Relaxed structures from a DFT study of interstitial Si near the interface of Si4O5N2 on Si(001)

They can include metastable forms and reference structures, such as a clean host or a free molecule. Learned potentials proposed many of the starting structures, and made any amorphous part.

A periodic cell (H12N44O108Si309, charge +2), relaxed in HSE06:
473
Lattice="11.5491 11.5491 0 -11.5491 11.5491 0 -0.5436 -0.5228 28.8671" pbc="T T T"
O -0.636 7.305 0.154
O -0.645 18.82 0.198
O 3.288 11.314 0.339
O -11.172 11.352 0.332
O 0.384 11.355 0.333
O -8.256 11.319 0.353
Si -1.256 11.41 0.533
Si 10.287 11.418 0.541
Si -2.251 3.826 0.573
O 5.139 6.03 0.608
Si 4.929 11.246 0.624
Si -6.616 11.25 0.642
Si -2.262 15.383 0.592
O 5.144 17.58 0.617
Si 2.183 3.563 0.668
Si -6.984 7.538 0.684
Si 4.565 7.54 0.664
Si 2.194 15.115 0.683
Si -6.374 14.839 0.842
Si 5.182 14.84 0.843
Si -2.073 7.449 1.004
Si 2.268 7.583 1.041
Si -2.093 18.995 1.019
Si -9.716 11.351 1.14
Si 1.837 11.351 1.141
Si 2.267 19.131 1.054
O 5.569 8.082 1.825
Si -1.99 13.335 1.834
Si 9.561 13.338 1.841
O -5.995 8.076 1.86
Si 1.789 5.522 2.043
Si -1.996 9.573 1.982
Si 9.548 9.575 1.986
Si -6.09 16.792 2.05
Si -6.072 13.009 2.146
Si 5.481 13.003 2.136
Si 5.466 16.789 2.056
Si 1.79 17.072 2.055
Si -2.165 5.512 2.223
Si -9.716 13.378 2.246
Si -2.185 17.063 2.244
Si -6.019 9.665 2.303
Si 5.533 9.665 2.287
Si 1.842 13.376 2.252
Si 1.812 9.421 2.395
Si 1.809 20.973 2.401
Si -3.972 13.269 3.272
Si 7.578 13.267 3.272
Si -0.194 1.859 3.43
Si -4.152 5.602 3.42
Si -0.15 5.555 3.437
Si -3.935 9.651 3.399
Si 7.61 9.652 3.4
Si -0.193 13.41 3.424
Si -0.156 17.108 3.441
Si -4.169 17.152 3.431
Si 3.643 5.561 3.518
Si -0.211 9.452 3.53
Si 3.647 17.107 3.523
Si -0.215 21.002 3.534
Si -7.857 13.273 3.641
Si 3.704 13.269 3.642
Si 3.691 9.563 3.742
Si -7.865 9.568 3.752
Si -4.048 7.607 4.706
Si 7.496 7.61 4.71
Si -4.056 15.197 4.742
Si 7.5 15.197 4.738
Si -0.192 7.493 4.818
Si -0.18 11.45 4.787
Si 11.362 11.447 4.796
Si -3.968 11.484 4.824
Si 7.583 11.483 4.827
Si -0.195 19.045 4.824
Si -0.17 3.703 4.872
Si 3.698 7.514 4.878
Si -7.851 15.235 4.923
Si 3.706 15.231 4.925
Si -0.171 15.253 4.87
Si 3.696 19.062 4.879
Si -7.911 11.449 5.062
Si 3.652 11.442 5.058
Si -2.139 7.529 6.134
Si -2.145 19.084 6.139
Si -2.135 3.698 6.167
Si 1.748 3.685 6.243
Si 1.737 7.534 6.187
Si -5.909 7.552 6.177
Si 5.641 7.556 6.185
Si -5.892 11.426 6.222
Si -2.067 11.446 6.187
Si 5.666 11.422 6.23
Si 9.477 11.443 6.2
Si -5.906 15.22 6.219
Si 1.751 15.233 6.239
Si 5.652 15.22 6.22
Si -2.137 15.254 6.165
Si 1.736 19.084 6.19
Si -9.884 11.434 6.263
Si 1.676 11.436 6.252
Si -5.891 5.629 7.548
Si -2.124 5.629 7.538
Si -5.936 9.474 7.539
Si -2.093 9.48 7.495
Si 1.72 9.477 7.529
Si 9.447 9.478 7.515
Si -5.901 17.178 7.549
Si -2.13 17.184 7.541
Si 1.71 21.021 7.54
Si 1.724 1.782 7.615
Si 1.748 5.632 7.578
Si 5.632 9.474 7.555
Si -5.924 13.316 7.592
Si -2.088 13.345 7.562
Si 1.739 13.33 7.61
Si 5.64 13.315 7.595
Si 9.457 13.342 7.576
Si 1.753 17.18 7.576
Si -4.007 5.631 8.944
Si -0.191 5.635 8.922
Si 3.702 5.638 8.91
Si -7.898 9.497 8.868
Si -4.007 9.48 8.872
Si -0.181 9.488 8.889
Si 3.662 9.493 8.859
Si 7.549 9.486 8.921
Si -7.869 13.304 8.918
Si -4.005 13.31 8.927
Si -0.175 13.331 8.943
Si 3.696 13.305 8.917
Si -4.017 17.193 8.943
Si -0.189 17.191 8.916
Si 3.71 17.19 8.906
Si -0.191 21.034 8.906
Si -0.182 1.782 8.961
Si 7.545 13.306 8.951
Si 3.667 7.6 10.246
Si -7.868 15.233 10.249
Si -4.024 15.24 10.249
Si 3.714 15.237 10.245
Si -0.171 -0.162 10.309
Si -4.013 3.686 10.273
Si -0.169 3.701 10.292
Si -7.877 7.598 10.25
Si -3.995 7.591 10.258
Si -0.16 7.594 10.26
Si 7.538 7.582 10.3
Si -7.889 11.384 10.278
Si -4.033 11.374 10.27
Si -0.163 11.393 10.292
Si 3.692 11.376 10.267
Si 7.537 11.386 10.329
Si -0.157 15.252 10.269
Si -0.17 19.136 10.276
Si -2.102 3.647 11.616
Si 1.774 3.664 11.632
Si -2.068 7.611 11.613
Si 1.757 7.555 11.643
Si -5.938 7.687 11.579
Si 5.577 7.69 11.614
Si -5.969 11.398 11.633
Si -2.11 11.358 11.621
Si 1.793 11.364 11.646
Si -5.945 15.248 11.595
Si -2.1 15.199 11.573
Si 1.795 15.221 11.599
Si 5.618 15.258 11.627
Si -2.073 19.141 11.65
Si 1.755 19.113 11.65
Si -9.785 11.38 11.681
Si 5.582 11.4 11.673
Si 9.469 11.384 11.688
Si -2.036 5.624 12.83
Si -5.953 5.736 12.821
Si 5.548 5.706 12.812
Si -2.164 13.285 12.944
Si -2.036 17.126 12.857
Si 1.811 17.132 12.949
Si -2.1 1.757 13.048
Si 1.738 1.759 13.05
Si 1.763 5.59 12.963
Si -5.99 13.325 12.974
Si 1.803 13.303 12.985
Si 5.586 13.333 13.015
Si -9.731 9.465 13.075
Si -5.907 9.545 13.084
Si -2.083 9.497 13.06
Si 1.817 9.462 13.055
Si 5.612 9.547 13.142
Si 9.461 9.483 13.09
Si -3.984 5.821 14.037
Si -4.024 17.345 14.011
Si -0.204 13.109 14.204
Si -0.202 5.432 14.263
Si 3.72 5.674 14.287
Si -4.083 13.312 14.346
Si -0.148 16.976 14.256
Si 3.762 17.302 14.268
Si -0.191 1.703 14.438
Si -0.123 9.387 14.375
Si 7.498 13.296 14.386
Si -7.871 13.356 14.4
Si 3.691 13.406 14.428
Si -0.128 20.95 14.405
Si -7.802 9.496 14.497
Si 3.682 9.499 14.547
Si 7.566 9.629 14.533
Si -3.974 9.657 14.492
Si -4.422 15.45 15.235
Si -4.105 3.896 15.272
Si -0.073 7.355 15.546
Si -3.941 7.596 15.592
Si -0.255 14.945 15.591
Si -0.052 18.883 15.551
Si -3.987 19.076 15.581
Si 3.558 3.786 15.703
Si -0.182 11.306 15.74
Si 3.816 15.449 15.669
Si -0.275 3.598 15.849
Si -7.724 7.536 15.849
Si 3.765 7.476 15.844
Si -11.741 11.307 15.803
Si -7.817 11.469 15.801
Si 3.683 11.522 15.847
Si -3.973 11.595 16.005
H -1.74 14.638 16.03
Si 7.602 11.553 16.064
Si -2.455 3.899 16.808
Si -1.996 7.133 16.817
Si -2.875 15.526 16.837
Si -6.062 16.015 16.819
Si 5.769 16.059 16.757
Si -2.011 18.606 16.751
Si 1.758 6.745 16.872
Si 5.797 6.801 16.932
Si -5.686 6.855 16.943
Si 1.806 18.497 16.932
Si 1.69 4.295 17.043
Si -9.807 11.747 17.002
Si 1.664 11.94 17.02
H -9.831 13.247 16.985
Si -5.994 11.542 17.316
Si 5.545 11.514 17.322
Si -1.919 11.561 17.334
Si 2.359 16.141 17.354
N -2.115 16.907 17.411
N -2.226 5.486 17.458
Si 9.665 11.509 17.466
Si 1.031 14.259 17.461
O -3.281 2.785 17.791
O -3.35 14.354 17.871
O -6.181 10.144 18.205
O 5.385 10.097 18.206
O 1.421 19.416 18.238
O 1.521 7.511 18.296
O -2.207 10.266 18.257
O 6.022 15.51 18.315
O 9.472 10.21 18.419
O -1.311 12.664 18.449
N 5.548 12.901 18.431
O -5.603 15.52 18.356
N -1.775 19.166 18.382
O -1.343 1.101 18.539
O -5.207 7.045 18.503
O 6.356 6.953 18.471
N -1.709 7.709 18.474
N -5.944 12.903 18.464
O 1.975 3.706 18.561
Si 6.848 14.147 18.599
Si -4.766 14.171 18.686
O 2.859 16.007 18.94
Si -1.818 6.068 18.996
Si -1.776 17.564 18.965
Si 1.846 11.072 19.238
N 0.719 14.282 19.215
Si -9.719 11.515 19.335
Si -2.184 9.086 19.357
Si -2.146 20.48 19.396
O -0.412 5.446 19.498
O 3.582 8.459 19.53
Si 4.482 9.822 19.548
O -0.339 17.098 19.536
O -8.109 8.699 19.567
Si -7.106 9.968 19.553
N 3.509 11.292 19.591
N -8.007 11.448 19.612
Si 2.003 8.036 19.721
Si -0.46 13.17 19.734
Si 1.833 19.999 19.685
Si 4.413 12.806 19.775
Si -7.046 12.858 19.831
N 1.009 1.468 19.929
Si -4.376 7.125 19.896
Si -4.37 18.603 19.867
Si -0.72 1.3 20.044
Si 1.893 2.994 20.025
N -3.702 8.727 20.039
N 7.823 8.661 20
N 1.352 9.596 20.031
N -10.369 10.033 20.025
Si 2.087 15.083 20.047
N -3.054 5.977 20.144
O 7.334 13.831 20.094
N -3.015 17.475 20.112
O 0.484 11.799 20.224
O -4.225 13.913 20.176
O -1.252 9.655 20.641
N 3.249 13.924 20.602
N -8.098 14.054 20.589
O 1.348 18.833 20.747
O -1.151 20.563 20.718
O 1.494 6.879 20.776
O -6.111 9.743 20.802
O 5.436 9.655 20.829
O -1.462 2.453 20.913
Si 0.436 5.591 20.875
H 6.17 6.814 20.9
H -5.39 6.925 20.933
O 7.51 11.236 20.855
O -3.979 11.29 20.867
O 10.585 11.518 20.915
Si 0.469 17.447 20.913
O 1.249 4.165 21.014
Si 0.174 10.275 21.049
O -1.343 13.55 21.017
Si 7.039 9.708 21.089
Si -4.518 9.778 21.105
O 1.465 16.143 21.149
Si 6.962 12.721 21.232
Si -0.095 21.738 21.173
N 5.266 12.697 21.3
Si -4.549 12.756 21.294
N -6.224 12.691 21.38
Si -2.493 17.182 21.727
Si -2.559 5.647 21.751
N -0.82 5.856 22.048
O -2.698 15.615 22.046
H 2.912 11.896 22.13
H -8.695 12.059 22.101
Si -7.716 13.148 22.104
Si 3.782 13.07 22.088
N -0.8 17.534 22.077
O -2.956 4.151 22.201
Si -2.367 2.652 22.271
Si -2.251 14.098 22.287
O -3.604 13.23 22.516
O 7.886 13.226 22.455
O -3.476 6.696 22.573
O 7.351 9.189 22.596
O -4.246 9.268 22.623
O 0.527 10.584 22.583
O -3.514 18.119 22.566
O -11.001 10.348 22.659
Si 7.212 7.743 23.32
Si -4.348 7.814 23.34
O -5.934 7.438 23.381
O 5.618 7.403 23.356
O -1.467 2.421 23.581
O 3.879 13.571 23.628
O -1.38 13.946 23.615
Si -0.618 6.144 23.74
O -7.632 13.587 23.665
H 1.355 16.455 23.699
H 1.18 4.665 23.767
Si -0.618 17.728 23.782
O -0.791 7.732 24.062
Si -10.566 10.882 24.162
Si 0.997 10.92 24.165
O -0.815 19.291 24.172
N 0.833 5.441 24.314
O 3.223 8.062 24.309
N 0.829 17.02 24.35
H -4.483 4.36 24.369
O -8.34 8.083 24.357
O -9.07 11.494 24.383
O 2.494 11.492 24.395
H -4.461 15.846 24.421
O -1.94 5.524 24.459
O -1.938 17.047 24.453
O 0.002 0.536 24.588
Si -6.859 7.511 24.71
Si 4.7 7.492 24.688
O 0.035 12.086 24.689
N -3.743 7.747 24.937
Si -7.992 12.584 24.94
Si 3.565 12.598 24.937
N -3.751 19.263 24.924
Si -1.098 1.653 24.953
N 0.863 9.457 25.02
Si -1.076 13.203 25.014
N 0.862 21.031 25.135
N -4.457 4.951 25.186
N -4.444 16.475 25.207
Si -3.189 6.087 25.331
Si -0.664 8.747 25.328
Si -3.178 17.617 25.339
O -6.953 6.026 25.387
O 4.607 6.018 25.384
O -6.661 11.807 25.435
O 4.9 11.829 25.417
Si -0.655 20.315 25.42
Si 2.182 8.484 25.497
O -1.77 9.911 25.454
O 9.766 9.907 25.509
Si -9.366 8.501 25.563
O -2.355 12.457 25.656
O 9.194 12.462 25.65
N -6.194 8.616 25.846
N 5.352 8.614 25.817
O -0.543 2.768 25.973
Si 1.332 5.537 25.966
Si 7.034 8.823 26.034
N -4.296 10.548 26.045
N 7.247 10.548 26.037
O -0.564 14.33 26.025
Si 1.34 17.105 25.996
Si -4.516 8.828 26.058
O 3.028 13.519 26.145
Si -5.825 5.146 26.188
O 1.787 7.071 26.182
O -8.526 13.504 26.154
Si -5.822 16.687 26.194
O 1.809 18.629 26.247
Si -2.667 10.996 26.282
Si 8.87 11.014 26.297
O 2.466 4.469 26.399
O 2.469 16.027 26.416
O 2.925 9.371 26.612
O -0.654 7.908 26.701
O -8.607 9.385 26.668
Si -5.643 11.462 26.67
Si 5.904 11.462 26.66
N -6.465 15.223 26.818
N 5.089 15.226 26.815
O -0.644 19.486 26.801
N -2.684 6.17 26.946
N -0.012 5.247 27.007
Si -8.159 14.841 27.032
Si 3.396 14.849 27.038
N -0.008 16.81 27.026
N -2.672 17.726 26.952
Si -7.118 9.101 27.197
Si 4.413 9.097 27.162
Si -0.41 3.604 27.346
O -5.094 12.844 27.312
O 6.45 12.839 27.315
O -5.255 6.032 27.433
Si -1.093 6.514 27.422
Si -0.408 15.176 27.387
O -5.252 17.581 27.434
O 7.435 8.38 27.548
Si -1.089 18.07 27.462
O -4.111 8.38 27.569
N -6.469 10.536 27.9
N 5.057 10.532 27.872
O -2.339 10.98 27.869
O 9.179 11.016 27.889
Si -5.489 14.295 27.949
Si 6.061 14.295 27.946
Si -3.925 6.798 27.958
Si -3.923 18.353 27.954
O 0.706 2.843 28.218
O 4.321 7.895 28.22
O 0.706 14.398 28.241
O -1.685 3.57 28.302
O -7.202 7.897 28.252
O -1.677 15.161 28.349
O -4.133 3.417 28.509
H 1.215 7.288 28.546
O -4.13 14.965 28.507
H 1.206 18.837 28.563
N -8.375 14.544 28.745
N 3.179 14.545 28.748

A periodic cell (H12N44O108Si309, charge +1, net moment 1 μB), relaxed in HSE06:
473
Lattice="11.5491 11.5491 0 -11.5491 11.5491 0 -0.5436 -0.5228 28.8671" pbc="T T T"
O -0.637 7.31 0.156
O -0.642 18.828 0.199
O 3.286 11.31 0.336
O -11.174 11.351 0.331
O 0.382 11.351 0.329
O -8.258 11.317 0.351
Si -1.259 11.412 0.526
Si 10.284 11.418 0.541
Si -2.251 3.827 0.577
O 5.137 6.03 0.606
Si -6.617 11.25 0.641
Si 4.928 11.244 0.621
Si -2.26 15.387 0.598
O 5.142 17.579 0.617
Si 2.188 3.56 0.658
Si -6.986 7.538 0.684
Si 4.563 7.54 0.66
Si 2.191 15.112 0.671
Si -6.369 14.84 0.838
Si 5.183 14.84 0.841
Si -2.074 7.45 1.006
Si 2.267 7.583 1.04
Si -2.092 18.997 1.019
Si -9.718 11.349 1.139
Si 1.835 11.348 1.138
Si 2.266 19.131 1.054
O 5.568 8.083 1.821
Si -1.991 13.334 1.833
Si 9.558 13.337 1.842
O -5.995 8.076 1.858
Si 1.788 5.52 2.037
Si -2.001 9.575 1.981
Si 9.545 9.575 1.988
Si -6.092 16.793 2.049
Si 1.784 17.069 2.048
Si -6.073 13.01 2.143
Si 5.478 13.002 2.134
Si 5.463 16.789 2.056
Si -2.17 5.514 2.226
Si -9.718 13.378 2.24
Si 1.838 13.375 2.244
Si -2.192 17.067 2.248
Si -6.022 9.665 2.305
Si 5.53 9.664 2.287
Si 1.809 9.42 2.395
Si 1.806 20.973 2.401
Si -3.974 13.268 3.272
Si 7.573 13.266 3.272
Si -0.196 1.859 3.428
Si -4.157 5.602 3.422
Si -0.152 5.554 3.435
Si -3.939 9.65 3.402
Si 7.605 9.652 3.403
Si -0.195 13.408 3.421
Si -0.16 17.107 3.44
Si -4.176 17.155 3.435
Si 3.639 5.56 3.516
Si -0.215 9.452 3.53
Si 3.64 17.104 3.52
Si -0.218 21.002 3.535
Si -7.859 13.273 3.637
Si 3.698 13.268 3.637
Si 3.688 9.561 3.742
Si -7.868 9.565 3.753
Si -4.054 7.606 4.71
Si 7.489 7.612 4.717
Si -4.059 15.196 4.742
Si 7.493 15.195 4.739
Si -0.196 7.492 4.817
Si -0.184 11.449 4.788
Si 11.359 11.448 4.796
Si -3.971 11.483 4.826
Si 7.577 11.483 4.83
Si -0.2 19.044 4.826
Si -0.174 3.702 4.869
Si 3.695 7.512 4.88
Si -7.854 15.234 4.92
Si 3.699 15.228 4.922
Si -0.173 15.251 4.867
Si 3.688 19.058 4.878
Si -7.914 11.449 5.059
Si 3.645 11.442 5.056
Si -2.144 7.526 6.137
Si -2.149 19.083 6.144
Si -2.139 3.695 6.166
Si 1.744 3.682 6.239
Si -5.917 7.546 6.179
Si 1.733 7.534 6.187
Si 5.634 7.557 6.193
Si -5.898 11.425 6.224
Si -2.07 11.445 6.189
Si 5.657 11.423 6.232
Si 9.472 11.444 6.201
Si -5.911 15.219 6.217
Si 1.746 15.231 6.24
Si 5.643 15.216 6.219
Si -2.137 15.251 6.162
Si 1.73 19.08 6.193
Si -9.887 11.433 6.262
Si 1.671 11.436 6.254
Si -2.132 5.623 7.54
Si -5.946 9.471 7.538
Si -2.098 9.478 7.497
Si 1.714 9.477 7.53
Si 9.44 9.48 7.518
Si -2.129 17.178 7.541
Si 1.703 21.02 7.539
Si 1.719 1.781 7.614
Si 1.743 5.628 7.575
Si 5.619 9.48 7.562
Si -5.928 13.317 7.592
Si -2.09 13.345 7.564
Si 1.732 13.33 7.614
Si 5.629 13.314 7.601
Si 9.451 13.342 7.578
Si -5.903 17.174 7.551
Si 1.747 17.175 7.581
Si 5.645 17.17 7.55
Si -4.02 5.618 8.943
Si -0.195 5.629 8.92
Si 3.695 5.635 8.907
Si -7.907 9.492 8.869
Si -4.016 9.475 8.87
Si -0.185 9.487 8.893
Si 3.648 9.502 8.871
Si 7.539 9.49 8.923
Si -7.875 13.304 8.917
Si -4.008 13.313 8.925
Si 3.686 13.306 8.927
Si -4.015 17.181 8.942
Si -0.193 17.184 8.924
Si 3.7 17.181 8.916
Si -0.195 21.033 8.907
Si -0.187 1.782 8.961
Si -0.18 13.332 8.95
Si 7.538 13.307 8.953
Si -4.01 7.579 10.249
Si 3.661 7.598 10.242
Si -0.178 -0.161 10.31
Si -4.027 3.68 10.286
Si -0.175 3.699 10.295
Si 3.677 3.683 10.25
Si -7.889 7.593 10.255
Si -0.164 7.588 10.257
Si 7.54 7.575 10.285
Si -7.897 11.382 10.275
Si -4.039 11.374 10.26
Si -0.167 11.392 10.297
Si 3.669 11.386 10.289
Si 7.524 11.392 10.333
Si -4.02 15.234 10.261
Si -0.163 15.248 10.286
Si 3.698 15.231 10.265
Si -0.172 19.135 10.276
Si -2.108 3.643 11.621
Si 1.77 3.665 11.635
Si -2.082 7.592 11.596
Si 1.754 7.551 11.642
Si -5.947 7.679 11.579
Si 5.583 7.672 11.592
Si -5.973 11.403 11.621
Si -2.12 11.354 11.61
Si -5.95 15.247 11.597
Si -2.1 15.192 11.598
Si 1.783 15.216 11.63
Si 5.602 15.248 11.647
Si -2.078 19.138 11.641
Si -9.791 11.382 11.681
Si 1.77 11.384 11.682
Si 5.567 11.408 11.682
Si 9.46 11.385 11.688
Si 1.747 19.105 11.66
Si -2.042 5.619 12.835
Si -5.97 5.733 12.832
Si 5.547 5.704 12.813
Si -2.033 17.14 12.861
Si 1.762 5.589 12.97
Si -2.101 9.477 13.027
Si -5.997 13.323 12.97
Si -2.161 13.258 12.96
Si 1.78 17.131 12.976
Si -2.111 1.754 13.053
Si 1.734 1.76 13.054
Si -9.734 9.466 13.072
Si -5.901 9.549 13.065
Si 1.815 9.456 13.055
Si 5.631 9.526 13.105
Si 9.461 9.482 13.082
Si 1.748 13.318 13.054
Si 5.547 13.329 13.053
Si -3.993 5.816 14.038
Si -4.027 17.339 14.007
Si -0.204 5.432 14.269
Si 3.72 5.669 14.293
Si -0.151 9.36 14.34
Si -0.252 13.148 14.307
Si -4.093 13.325 14.331
Si -0.175 16.94 14.288
Si 3.742 17.305 14.281
Si -0.196 1.702 14.441
Si 7.484 13.296 14.394
Si -7.872 13.367 14.402
Si -0.133 20.944 14.4
Si -7.79 9.515 14.474
Si 3.72 9.46 14.505
Si 7.567 9.624 14.521
Si -3.974 9.652 14.478
Si 3.646 13.406 14.488
Si -4.119 3.898 15.281
Si -4.361 15.453 15.253
Si -0.07 18.879 15.544
Si -0.073 7.356 15.553
Si -3.942 7.594 15.589
Si -3.987 19.08 15.573
Si 3.588 3.791 15.72
Si -0.206 11.245 15.728
Si -0.612 14.979 15.675
Si 3.773 15.472 15.715
Si 3.773 7.47 15.849
Si -7.712 7.573 15.829
Si -11.731 11.302 15.8
Si 3.736 11.444 15.827
Si -7.804 11.476 15.793
Si -0.272 3.598 15.852
Si -3.959 11.596 15.977
Si 7.616 11.548 16.061
Si -2.65 15.434 16.71
Si -2.458 3.897 16.808
Si -1.997 7.131 16.818
Si -6.002 16.006 16.81
Si 5.749 16.058 16.765
Si -2.026 18.602 16.759
Si 1.763 6.756 16.887
Si 5.808 6.795 16.933
Si -5.687 6.857 16.941
H 1.637 13.371 16.931
Si 1.817 18.603 16.915
Si 1.703 4.302 17.039
Si 1.733 11.235 16.978
Si -9.794 11.742 16.998
H -9.821 13.243 16.983
Si -5.969 11.542 17.298
Si -1.916 11.539 17.326
Si 5.571 11.483 17.329
Si 0.864 14.598 17.42
Si 2.343 16.303 17.386
N -2.189 16.939 17.415
N -2.223 5.483 17.462
Si 9.679 11.511 17.464
O -3.283 2.78 17.79
O -3.288 14.298 17.765
O -6.162 10.148 18.197
O 5.418 10.073 18.222
O 1.417 19.538 18.206
O 1.525 7.479 18.335
O -2.242 10.263 18.265
O -5.531 15.512 18.342
O 6.017 15.501 18.319
O 9.479 10.226 18.431
O -1.268 12.632 18.421
N -5.904 12.911 18.429
N 5.551 12.882 18.427
N -1.765 19.178 18.386
O -1.327 1.112 18.532
O -5.202 7.045 18.502
O 6.345 6.97 18.479
N -1.707 7.707 18.478
O 1.976 3.719 18.565
Si 6.843 14.137 18.595
Si -4.675 14.16 18.613
O 2.882 16.027 18.946
Si -1.799 17.563 18.947
Si -1.811 6.065 18.998
Si 1.877 10.959 19.244
N 0.74 14.288 19.172
Si -9.699 11.53 19.335
Si -2.185 9.084 19.362
Si -2.135 20.485 19.395
O -0.408 5.441 19.508
O 3.6 8.433 19.541
Si -7.09 9.986 19.544
O -0.359 17.091 19.528
O -8.098 8.719 19.573
Si 4.501 9.797 19.554
N 3.527 11.264 19.6
N -7.98 11.473 19.592
Si -0.406 13.143 19.69
Si 1.84 20.032 19.679
Si 2.025 7.998 19.759
Si 4.41 12.784 19.769
Si -7.008 12.887 19.792
N 1.021 1.474 19.929
Si -4.374 7.115 19.896
Si -4.367 18.61 19.866
Si -0.709 1.311 20.038
Si 1.907 2.994 20.022
N 7.835 8.666 20.002
N -10.347 10.062 20.05
Si 2.096 15.082 20.023
N -3.049 5.969 20.145
N -3.696 8.712 20.053
N 1.385 9.541 20.14
O 7.334 13.825 20.09
O -4.131 13.88 20.104
N -3.019 17.487 20.12
O 0.519 11.758 20.187
O -1.246 9.658 20.637
N 3.249 13.916 20.589
N -8.078 14.06 20.573
O 1.354 18.831 20.702
O -1.138 20.58 20.72
O 1.525 6.829 20.806
O 5.447 9.639 20.844
O -6.102 9.759 20.801
O -1.458 2.464 20.906
Si 0.443 5.569 20.883
H 6.18 6.834 20.908
H -5.388 6.909 20.932
O 7.514 11.233 20.868
O -3.95 11.274 20.858
O 10.589 11.537 20.918
Si 0.469 17.448 20.887
O 1.247 4.14 21.027
O -1.276 13.523 20.993
Si 7.05 9.703 21.094
Si -4.51 9.775 21.105
Si 0.178 10.27 21.07
O 1.462 16.142 21.129
Si 6.96 12.719 21.231
Si -4.495 12.761 21.242
Si -0.09 21.758 21.177
N -6.172 12.732 21.336
N 5.266 12.693 21.298
Si -2.477 17.183 21.717
Si -2.556 5.642 21.751
O -2.635 15.605 22.018
N -0.817 5.845 22.053
H 2.906 11.9 22.128
H -8.619 12.035 22.082
Si -7.669 13.149 22.075
Si 3.78 13.071 22.077
N -0.786 17.553 22.07
O -2.956 4.149 22.208
Si -2.194 14.084 22.248
Si -2.365 2.65 22.265
O -3.557 13.232 22.472
O 7.887 13.228 22.453
O -3.469 6.693 22.578
O 7.369 9.177 22.6
O -4.246 9.267 22.628
O 0.486 10.63 22.605
O -3.505 18.091 22.586
O -11.01 10.365 22.671
Si 7.223 7.731 23.318
Si -4.343 7.812 23.338
O -5.93 7.433 23.383
O 5.627 7.397 23.356
O -1.463 2.413 23.574
O -7.6 13.583 23.643
O 3.88 13.573 23.62
O -1.343 13.923 23.592
Si -0.615 6.139 23.741
H 1.387 16.494 23.688
H 1.202 4.679 23.763
Si -0.606 17.736 23.774
O -0.788 7.728 24.062
Si -10.562 10.893 24.167
Si 0.992 10.934 24.179
O -0.808 19.298 24.173
N 0.836 5.439 24.318
O 3.229 8.057 24.308
N 0.839 17.027 24.348
H -4.48 4.362 24.369
O -8.336 8.084 24.356
O -9.065 11.507 24.37
O 2.497 11.494 24.394
H -4.45 15.848 24.418
O -1.934 5.522 24.467
O -1.917 17.05 24.459
O 0.011 0.546 24.613
Si -6.856 7.51 24.71
Si 4.707 7.49 24.685
O 0.052 12.095 24.753
N -3.739 7.746 24.938
Si -7.978 12.591 24.92
Si 3.568 12.602 24.929
N -3.744 19.26 24.925
Si -1.1 1.658 24.954
N 0.866 9.457 25.016
Si -1.078 13.209 25.012
N 0.868 21.039 25.138
N -4.452 4.95 25.188
N -4.429 16.471 25.21
Si -3.185 6.087 25.333
Si -0.66 8.747 25.324
Si -3.164 17.616 25.337
O -6.95 6.025 25.388
O 4.618 6.015 25.382
O -1.767 9.912 25.448
O -6.658 11.807 25.432
O 4.902 11.831 25.414
Si -0.649 20.321 25.419
Si 2.187 8.486 25.491
O 9.77 9.912 25.509
Si -9.362 8.506 25.562
O -2.365 12.459 25.637
O 9.191 12.464 25.648
N -6.191 8.614 25.846
N 5.357 8.612 25.815
O -0.563 2.781 25.974
Si 1.336 5.541 25.969
Si 7.039 8.821 26.03
N -4.295 10.546 26.044
N 7.249 10.547 26.035
O -0.605 14.352 26.026
Si 1.346 17.11 25.995
Si -4.513 8.826 26.057
O -8.516 13.518 26.129
O 3.032 13.523 26.138
Si -5.822 5.146 26.188
O 1.789 7.076 26.182
Si -5.81 16.687 26.192
O 1.816 18.635 26.25
Si -2.666 11 26.272
Si 8.871 11.016 26.295
O 2.473 4.477 26.403
O 2.475 16.033 26.416
O 2.93 9.373 26.605
O -0.655 7.912 26.701
O -8.601 9.39 26.665
Si -5.642 11.461 26.667
Si 5.904 11.462 26.657
N -6.456 15.223 26.816
N 5.092 15.226 26.814
O -0.639 19.495 26.802
N -2.682 6.17 26.949
N -0.009 5.252 27.01
Si -8.151 14.844 27.024
Si 3.398 14.851 27.034
N -0.002 16.819 27.027
N -2.664 17.728 26.953
Si -7.115 9.101 27.197
Si 4.416 9.096 27.158
Si -0.41 3.61 27.349
O -5.093 12.842 27.311
O 6.45 12.837 27.314
O -5.253 6.032 27.435
Si -1.091 6.519 27.424
Si -0.411 15.187 27.387
O -5.245 17.58 27.435
O 7.438 8.381 27.547
Si -1.083 18.078 27.463
O -4.109 8.38 27.569
N -6.467 10.536 27.9
N 5.058 10.531 27.87
O -2.335 10.99 27.86
O 9.178 11.019 27.888
Si -5.481 14.295 27.946
Si 6.064 14.294 27.945
Si -3.923 6.798 27.959
Si -3.917 18.355 27.952
O 0.713 2.842 28.206
O 4.32 7.893 28.215
O 0.714 14.398 28.22
O -1.674 3.58 28.319
O -7.204 7.897 28.251
O -1.657 15.183 28.379
O -4.126 3.414 28.501
H 1.215 7.292 28.545
O -4.116 14.96 28.494
H 1.208 18.843 28.563
N -8.368 14.539 28.736
N 3.181 14.543 28.744
